Simulation summary

Crystal  Symmetry  Method  Mean atomic volume [Å³/atom]
Rb$_{3}$KCu$_{2}$Sb$_{2}$  Pm  PET-OMAD-S (machine-learned potential)  33.9
Sr$_{4}$MgTe$_{5}$  I4/mmm  DFT (r2SCAN)  35.8